O vacancy in the vicinity of the a-InGaZnO₄/a-SiO₂ interface (model no. 2), in the amorphous InGaZnO₄, 3.4 Å away from interface 2
functional: HISS
remark: one site in one model; shallow levels aren't counted; includes a wider rearrangement of the stack; a lower structure may be missing
stable defect charge at E_F − E_V = 0, with E_V that of a-InGaZnO₄: 2 e
thermodynamically stable charge state for E_F at the a-InGaZnO₄ CBM: 0.00 e

an O vacancy with added N near the interface of amorphous Al2O3 on amorphous InGaZnO4, 5.1 Å into the amorphous Al2O3 from interface 1
functional: r2SCAN meta-GGA
remark: one site in one model; shallow levels aren't counted
stable defect charge at E_F − E_V = 0, with E_V that of a-InGaZnO₄: 1 e
thermodynamically stable charge state for E_F at the a-InGaZnO₄ CBM: -1 e

V_O with 2 added F near the a-HfO₂/a-InGaZnO₄ interface, in the amorphous HfO₂, 0.0 Å away from interface 1
functional: HSE06 hybrid DFT
remark: one site in one model; shallow levels aren't counted; includes a wider rearrangement of the stack
stable defect charge at E_F − E_V = 0, with E_V that of a-InGaZnO₄: 2 e
thermodynamically stable charge state for E_F at the a-InGaZnO₄ CBM: 0.00 e